Calculations on GeHfS [P4/nmm, no. 129] with PET-OMAD-S (machine-learned potential) yield a Hill-averaged shear modulus GH of 75.19 GPa, a Hill Young's modulus EH of 189.5 GPa, a stiffness matrix element C11 of 214.7 GPa, a stiffness matrix element C12 of 106.4 GPa, a stiffness matrix element C13 of 72.91 GPa and a stiffness matrix element C33 of 251.9 GPa.
With EAM (force field), we obtain for Ag₂AuCo [R3m, no. 160] a Hill-averaged shear modulus GH of 40.64 GPa, a Hill Young's modulus EH of 110.5 GPa, a stiffness matrix element C11 of 204.9 GPa, a stiffness matrix element C12 of 107.2 GPa, a stiffness matrix element C13 of 89.08 GPa and a stiffness matrix element C33 of 201.9 GPa.
With PET-OMAD-S (machine-learned potential), we obtain for AsFSrZn [P4/nmm, no. 129] a Hill-averaged shear modulus GH of 31.14 GPa, a Hill Young's modulus EH of 78.94 GPa, a stiffness matrix element C11 of 123.5 GPa, a stiffness matrix element C12 of 25.76 GPa, a stiffness matrix element C13 of 36.95 GPa and a stiffness matrix element C33 of 73.39 GPa.
With PET-OMAD-S (machine-learned potential), we obtain for AlIn₂PSb₂ [I4̄m2, no. 119] a Hill-averaged shear modulus GH of 24.65 GPa, a Hill Young's modulus EH of 63.62 GPa, a stiffness matrix element C11 of 89.53 GPa, a stiffness matrix element C12 of 22.70 GPa, a stiffness matrix element C13 of 39.57 GPa and a stiffness matrix element C33 of 72.28 GPa.
Calculations on CdSe₄Sn₃ [P4/mmm, no. 123] with PET-OMat-S (machine-learned potential) yield a Hill-averaged shear modulus GH of 22.90 GPa, a Hill Young's modulus EH of 59.41 GPa, a stiffness matrix element C11 of 77.10 GPa, a stiffness matrix element C12 of 48.78 GPa, a stiffness matrix element C13 of 19.06 GPa and a stiffness matrix element C33 of 111.3 GPa.
With DFT (PBEsol), we obtain for GaVO4 [C2/m] a Hill-averaged shear modulus GH of 61.30 GPa, a Hill Young's modulus EH of 163.0 GPa, a Poisson's ratio (Voigt–Reuss–Hill average) of 0.329, an aggregate compressional wave velocity VP of 7.301 km s⁻¹ and an isotropic aggregate VS of 3.683 km s⁻¹.
Calculations on ZnZr₃ [P6̄m2, no. 187] with PET-OMat-S (machine-learned potential) yield a Hill-averaged shear modulus GH of 21.21 GPa, a Hill Young's modulus EH of 58.42 GPa, a stiffness matrix element C11 of 99.94 GPa, a stiffness matrix element C12 of 60.70 GPa, a stiffness matrix element C13 of 69.11 GPa and a stiffness matrix element C33 of 122.2 GPa.
With MACE-MPA-0 (machine-learned potential), we obtain for HfP₂V₃ [I4mm, no. 107] a Hill-averaged shear modulus GH of 70.05 GPa, a Hill Young's modulus EH of 181.6 GPa, a stiffness matrix element C11 of 188.5 GPa, a stiffness matrix element C12 of 136.8 GPa, a stiffness matrix element C13 of 104.1 GPa and a stiffness matrix element C33 of 275.4 GPa.
Calculations on BaFe₂NSi₂ [I4/mmm, no. 139] with MACE-MPA-0 (machine-learned potential) yield a Hill-averaged shear modulus GH of 43.13 GPa, a Hill Young's modulus EH of 111.9 GPa, a stiffness matrix element C11 of 123.5 GPa, a stiffness matrix element C12 of 76.23 GPa, a stiffness matrix element C13 of 61.51 GPa and a stiffness matrix element C33 of 189.3 GPa.
Calculations on Al₄CoGe₂La [R3̄m, no. 166] with SevenNet-l3i5 (machine-learned potential) yield a Hill-averaged shear modulus GH of 29.82 GPa, a Hill Young's modulus EH of 80.20 GPa, a stiffness matrix element C11 of 132.6 GPa, a stiffness matrix element C12 of 70.30 GPa, a stiffness matrix element C13 of 64.01 GPa and a stiffness matrix element C33 of 115.2 GPa.
With PET-OMAD-S (machine-learned potential), we obtain for La6P2SeS3 [C2] a Hill-averaged shear modulus GH of 26.12 GPa, a Hill Young's modulus EH of 70.06 GPa, an ω_max(Γ) of the simulation cell of 259.4 cm-1, a mixing energy relative to La₃PSe₂ and La₃PS₂ in the Immm structure of 0.696 meV per atom, a Poisson's ratio (Voigt–Reuss–Hill average) of 0.341 and an aggregate compressional wave velocity VP of 4.349 km s⁻¹.
With DFT (PBEsol), we obtain for NaH₃N₃C₃O₃Cl [R3m, no. 160] a Hill-averaged shear modulus GH of 2.98 GPa, a Hill Young's modulus EH of 8.37 GPa, a stiffness matrix element C11 of 39.69 GPa, a stiffness matrix element C12 of 27.86 GPa and a stiffness matrix element C13 of 6.51 GPa.
Calculations on Al₂CuNi [Cm, no. 8] with SevenNet-0 (machine-learned potential) yield a Hill-averaged shear modulus GH of 31.32 GPa, a Hill Young's modulus EH of 87.25 GPa, a Poisson's ratio (Voigt–Reuss–Hill average) of 0.393, an aggregate compressional wave velocity VP of 5.576 km s⁻¹, an isotropic aggregate VS of 2.342 km s⁻¹ and an elastic Debye temperature θD of 337.0 K.
With PET-OMat-S (machine-learned potential), we obtain for Bi₂PbZn [I4̄2d, no. 122] a Hill-averaged shear modulus GH of 11.73 GPa, a Hill Young's modulus EH of 31.31 GPa, a stiffness matrix element C11 of 40.14 GPa, a stiffness matrix element C12 of 26.25 GPa, a stiffness matrix element C13 of 27.13 GPa and a stiffness matrix element C33 of 42.80 GPa.
With PET-OMAD-S (machine-learned potential), we obtain for SbSc₂Se [P4/mmm, no. 123] a Hill-averaged shear modulus GH of 43.95 GPa, a Hill Young's modulus EH of 111.1 GPa, a stiffness matrix element C11 of 129.0 GPa, a stiffness matrix element C12 of 82.53 GPa, a stiffness matrix element C13 of 22.00 GPa and a stiffness matrix element C33 of 195.6 GPa.
With PET-MAD-S 1.6 (machine-learned potential), we obtain for ordered In₀.₅Ga₀.₅Bi [P3m1, no. 156] a Hill-averaged shear modulus GH of 21.28 GPa, a Hill Young's modulus EH of 53.75 GPa, a stiffness matrix element C11 of 70.46 GPa, a stiffness matrix element C12 of 23.19 GPa, a stiffness matrix element C13 of 19.62 GPa and a stiffness matrix element C33 of 74.60 GPa.
Calculations on C₄Si₃Ti [Pmm2, no. 25] with GFN1-xTB (tight binding) yield a Hill-averaged shear modulus GH of 89.09 GPa, a Hill Young's modulus EH of 229.8 GPa, a Poisson's ratio (Voigt–Reuss–Hill average) of 0.289, an aggregate compressional wave velocity VP of 9.544 km s⁻¹ and an isotropic aggregate VS of 5.195 km s⁻¹.
Calculations on ordered Hf₀.₂₅Ti₀.₇₅Se₂ [P1, no. 1] with DFT (PBEsol) yield a Hill-averaged shear modulus GH of 30.70 GPa, a Hill Young's modulus EH of 79.34 GPa, an ω_max(Γ) of the simulation cell of 280.1 cm-1, a mixing energy relative to HfSe₂ and TiSe₂ in the P21/c structure of 9.520 meV per atom, a Poisson's ratio (Voigt–Reuss–Hill average) of 0.292 and an aggregate compressional wave velocity VP of 4.051 km s⁻¹.
With PET-OMat-S (machine-learned potential), we obtain for HfNbMo6 [P4/mmm] a Hill-averaged shear modulus GH of 79.23 GPa, a Hill Young's modulus EH of 211.8 GPa, a stiffness matrix element C11 of 317.6 GPa, a stiffness matrix element C12 of 186.2 GPa, a stiffness matrix element C13 of 146.6 GPa and a stiffness matrix element C33 of 353.4 GPa.
Calculations on Ba2ZrGeO6 [Fm-3m] with DFT (PBEsol) yield a Hill-averaged shear modulus GH of 103.2 GPa, a Hill Young's modulus EH of 257.9 GPa, a Poisson's ratio (Voigt–Reuss–Hill average) of 0.250, an aggregate compressional wave velocity VP of 6.749 km s⁻¹ and an isotropic aggregate VS of 3.898 km s⁻¹.
With PET-OMAD-S (machine-learned potential), we obtain for Au₃Se₂TaTe₂ [Cmm2, no. 35] a Hill-averaged shear modulus GH of 15.74 GPa, a Hill Young's modulus EH of 39.94 GPa, a Poisson's ratio (Voigt–Reuss–Hill average) of 0.269, an aggregate compressional wave velocity VP of 2.417 km s⁻¹, an isotropic aggregate VS of 1.360 km s⁻¹ and an elastic Debye temperature θD of 146.8 K.
With DFT (PBEsol), we obtain for TaNiGa [F-43m] a Hill-averaged shear modulus GH of 97.76 GPa, a Hill Young's modulus EH of 249.1 GPa, a stiffness matrix element C11 of 304.1 GPa, a stiffness matrix element C12 of 123.3 GPa and a stiffness matrix element C44 of 103.0 GPa.
Calculations on MgNSbSr₂ [P4/mmm, no. 123] with DFT (PBEsol) yield a Hill-averaged shear modulus GH of 44.18 GPa, a Hill Young's modulus EH of 105.5 GPa, an ω_max(Γ) of the simulation cell of 441.8 cm-1, a Poisson's ratio (Voigt–Reuss–Hill average) of 0.194, an aggregate compressional wave velocity VP of 4.965 km s⁻¹ and an isotropic aggregate VS of 3.060 km s⁻¹.
With PET-OMAD-S (machine-learned potential), we obtain for CdO₈Pb₂Zn₃ [R3̄m, no. 166] a Hill-averaged shear modulus GH of 40.74 GPa, a Hill Young's modulus EH of 111.1 GPa, a stiffness matrix element C11 of 210.5 GPa, a stiffness matrix element C12 of 99.98 GPa, a stiffness matrix element C13 of 97.07 GPa and a stiffness matrix element C33 of 217.6 GPa.
Calculations on As₄Rh₄S₃Se [Cm, no. 8] with DFT (PBEsol) yield a Hill-averaged shear modulus GH of 82.77 GPa, a Hill Young's modulus EH of 210.8 GPa, an ω_max(Γ) of the simulation cell of 366.1 cm-1, a mixing energy relative to RhAsS and RhAsSe in the Pmn21 structure of 7.837 meV per atom, a Poisson's ratio (Voigt–Reuss–Hill average) of 0.273 and an aggregate compressional wave velocity VP of 6.028 km s⁻¹.
Calculations on Br₃ClGeRb₂ [Immm, no. 71] with MACE-MPA-0 (machine-learned potential) yield a Hill-averaged shear modulus GH of 7.32 GPa, a Hill Young's modulus EH of 19.06 GPa, a Poisson's ratio (Voigt–Reuss–Hill average) of 0.301, an aggregate compressional wave velocity VP of 2.786 km s⁻¹, an isotropic aggregate VS of 1.487 km s⁻¹ and an elastic Debye temperature θD of 148.2 K.
With PET-MAD-S 1.6 (machine-learned potential), we obtain for MgCd4S2Te3 [R3m] a Hill-averaged shear modulus GH of 13.98 GPa, a Hill Young's modulus EH of 37.88 GPa, a stiffness matrix element C11 of 65.64 GPa, a stiffness matrix element C12 of 31.51 GPa, a stiffness matrix element C13 of 31.08 GPa and a stiffness matrix element C33 of 72.22 GPa.
Calculations on Ag₂BiBr₃Cl₃Na [P1, no. 1] with PET-OMat-S (machine-learned potential) yield a Hill-averaged shear modulus GH of 5.53 GPa, a Hill Young's modulus EH of 14.96 GPa, an ω_max(Γ) of the simulation cell of 224.1 cm-1, a mixing energy relative to NaAg₂BiBr₆ and NaAg₂BiCl₆ in the R3 structure of -0.348 meV per atom, a Poisson's ratio (Voigt–Reuss–Hill average) of 0.352 and an aggregate compressional wave velocity VP of 2.338 km s⁻¹.
With PET-OMAD-S (machine-learned potential), we obtain for Al₂CuRu₃ [P3m1, no. 156] a Hill-averaged shear modulus GH of 75.72 GPa, a Hill Young's modulus EH of 200.2 GPa, a stiffness matrix element C11 of 311.3 GPa, a stiffness matrix element C12 of 140.1 GPa, a stiffness matrix element C13 of 114.9 GPa and a stiffness matrix element C33 of 324.8 GPa.
With PET-OMat-S+D3(BJ) (machine-learned potential), we obtain for Al₄As₄Ga₄P₃Sb [Pm, no. 6] a Hill-averaged shear modulus GH of 40.00 GPa, a Hill Young's modulus EH of 101.1 GPa, an ω_max(Γ) of the simulation cell of 438.5 cm-1, a mixing energy relative to Ga₈P₃As₄Sb and Al₈P₃As₄Sb in the Pm structure of 1.381 meV per atom, a Poisson's ratio (Voigt–Reuss–Hill average) of 0.263 and a HV (empirical estimate) of 6.040 GPa.
Calculations on Cs2GaCl5 [I4mm] with DFT (PBEsol) yield a Hill-averaged shear modulus GH of 4.91 GPa, a Hill Young's modulus EH of 12.81 GPa, a stiffness matrix element C11 of 16.14 GPa, a stiffness matrix element C12 of 6.88 GPa and a stiffness matrix element C13 of 8.98 GPa.
With PET-OMat-S (machine-learned potential), we obtain for CdMgS₃Sn [P3m1, no. 156] a Hill-averaged shear modulus GH of 29.38 GPa, a Hill Young's modulus EH of 76.42 GPa, a stiffness matrix element C11 of 101.0 GPa, a stiffness matrix element C12 of 42.67 GPa, a stiffness matrix element C13 of 45.35 GPa and a stiffness matrix element C33 of 107.2 GPa.